Simulation summary

crystal & system & functional & remark & energy relative to the wurtzite phase [meV per formula unit] \\
\hline
Sr/Sn co-doped zinc-blende AlN (4.17% Sr and 4.17% Sn, as fractions of cation sites) & σ = 0, single SQS configuration, Al$_{44}$Sr$_{2}$Sn$_{2}$N$_{48}$ & LDA & not checked against measurements & 58.5 \\
rock salt AlN with Li on 16.7% of the cation sites and V on 16.7% of the cation sites & stress-free, one quasi-random Al32Li8V8N48 cell & r2SCAN+rVV10 & this method missed its lab check; a structure wasn't relaxed in its final electronic state; a structure has almost no gap, so the k-mesh may be too coarse; sensitive to the k-mesh or electronic state & -0.9 \\
rocksalt-structured Al$_{0.83}$Sc$_{0.17}$N with substitutional In at a cation fraction of 8.33% & σ = 0, single SQS configuration, Al$_{36}$Sc$_{8}$In$_{4}$N$_{48}$ & r2SCAN+rVV10 & this method missed its lab check & 272.3 \\
zincblende AlN with 12.5% Si and 4.17% charge-compensating vacancies on the cation sublattice & σ = 0, single SQS configuration, Al$_{40}$Si$_{6}$N$_{48}$ & r²SCAN & not checked against measurements & 50.7 \\
zb-AlN supercell whose cation sublattice is 2.08% beryllium and whose anion sublattice is 2.08% oxygen & σ = 0, single SQS configuration, Al$_{47}$BeN$_{47}$O & PBEsol & not checked against measurements & 44.3 \\
zinc blende GaN with Zn on 25% of the cation sites and Ti on 25% of the cation sites & stress-free, one quasi-random Ga24Zn12Ti12N48 cell & PBEsol & not checked against measurements & 18.8 \\
zincblende GaN with 6.25% Hf and 2.08% charge-compensating vacancies on the cation sublattice & σ = 0, single SQS configuration, Ga$_{44}$Hf$_{3}$N$_{48}$ & r²SCAN & not checked against measurements & 24.3 \\
Li/Ga co-doped zinc-blende ZnO (4.17% Li and 4.17% Ga, as fractions of cation sites) & σ = 0, single SQS configuration, Zn$_{44}$Li$_{2}$Ga$_{2}$O$_{48}$ & LDA & not checked against measurements & 20.9 \\